crystal, symmetry, theory, remark, energy of mixing from Sn2Si4C5Ge and Pb2Si4C5Ge in the Cm structure [meV/atom]
C5GePbSi4Sn, Cm, PBE+D3(BJ), doubtful: it includes the strain energy of another functional's geometry, 6.662